Simulation summary

crystal & system & method & remark & net growth per cycle (GPC) of Hf at 400 °C [atoms/nm²] & net growth per cycle (GPC) of Si at 400 °C [atoms/nm²] \\
\hline
thermal ALD of HfSi with HfBr$_{4}$ precursor followed by Si$_{2}$H$_{6}$ co-reactant on HfSi(210) (Si termination, cell with b < c < a) & doses: 10 Pa for 2 s then 100 Pa for 10 s, with 5 s purges & a mean-field microkinetic model on optB88-vdW//rev-vdW-DF2 (worse than guessing on published processes) & this model missed its lab check; some by-products' volatility is assumed; no growth of HfSi; that may be false, as this functional puts deposition too far uphill & 0.00 & 0.00 \\